Computed values

gaseous InH3(OH2), name: aquatrihydridoindium by ωB97X-D3(BJ) => shortest centre–ligand In–H bond distance 1.721 angstrom, center-to-ligand d_max(In–H) 1.732 angstrom, In-O internuclear distance 2.431 angstrom, min ∠H-In-H 118 °, maximum H–In–H valence angle 120 °, smallest H–In–O valence angle 92 °
gaseous InH3(PMe3)⁺, doublet, in loosely held pieces, cation of: trihydrido(trimethylphosphine)indium by ωB97X-D3(BJ) => minimum In-H distance 1.734 angstrom, In-P internuclear distance 2.593 angstrom
gaseous InH2(OEt) by PBE0-D3(BJ) => minimum In-H distance from the central atom to a ligand 1.704 angstrom, max. In-H bond length (central atom to ligand) 1.715 angstrom, d(In-O), centre to ligand 1.989 angstrom, IAO atomic charge at the In center 0.84 e, net atomic charge of the central indium atom by Bader partitioning 1.32 e
gaseous InH3(PMe3)⁻, doublet, in loosely held pieces, anion of: trihydrido(trimethylphosphine)indium by ωB97X-D3(BJ) (remark: the ion is at best metastable) => minimum In-H distance 1.787 angstrom, In-P internuclear distance 4.980 angstrom
gaseous InH3(SMe2) by PBE0-D3(BJ) => minimum In-H distance from the central atom to a ligand 1.732 angstrom, max. In-H bond length (central atom to ligand) 1.746 angstrom, d(In-S), centre to ligand 2.721 angstrom, IAO atomic charge at the In center 0.33 e, net atomic charge of the central indium atom by Bader partitioning 1.07 e
gaseous [InH2Et]2 by PBE0-D3(BJ) => minimum In-H distance from the central atom to a ligand 1.714 angstrom, max. In-H bond length (central atom to ligand) 1.955 angstrom, d(In-C), centre to ligand 2.156 angstrom, IAO atomic charge at the In center 0.60 e, net atomic charge of the central indium atom by Bader partitioning 1.13 e, interatomic distance between the two central atoms 2.967 angstrom
gaseous InH3(OMe2)⁻, doublet, in loosely held pieces, anion of: (dimethyl ether)trihydridoindium by ωB97X-D3(BJ) => minimum In-H distance 1.786 angstrom, In-O internuclear distance 4.815 angstrom
gaseous InH2(OMe) by PBE0-D3(BJ) => minimum In-H distance from the central atom to a ligand 1.704 angstrom, max. In-H bond length (central atom to ligand) 1.714 angstrom, d(In-O), centre to ligand 1.988 angstrom, IAO atomic charge at the In center 0.85 e, net atomic charge of the central indium atom by Bader partitioning 1.32 e